First-principles data

crystal  case  theory  remark  result
amorphous SiCN:H with a hydrogen content of 39 at.% (simulation cell Si$_{36}$N$_{22}$C$_{28}$H$_{54}$)  reaction Si-CH3 + CH3OH → Si-OCH3 + CH4 of one molecule with one Si-CH3 bond, at one 1.87 Å bond picked as typical, with the attacked Si bonded to 1 N and 3 C, and the leaving C to 3 H and 1 Si at angles of 111°, 111° and 112° to the bond, with the molecule beside it, before it reacts  r2SCAN+rVV10  the glass is a bond-switching model  Bader effective charge of the Si being attacked 2.88 e; partial charge (Bader) on the leaving C -0.71 e; Bader charge q of the O from the incoming molecule -1.20 e; AIM charge on the hydrogen atom being transferred 0.61 e
porous organosilicate glass (SiCOH) with a CH3:Si ratio of 2:3 (Si$_{27}$C$_{18}$O$_{45}$H$_{54}$ model)  reaction Si-O + NH3 → Si-NH2 + H-O of one molecule with one Si-O bond, at one 1.62 Å bond picked as typical, with the attacked Si bonded to 3 O and 1 C, and the leaving O to 2 Si at an angle of 152° to the bond, in the product  r2SCAN+rVV10  the glass is a bond-switching model  Bader effective charge of the Si being attacked 3.12 e; partial charge (Bader) on the leaving O -1.49 e; Bader charge q of the N from the incoming molecule -1.58 e; AIM charge on the hydrogen atom being transferred 0.64 e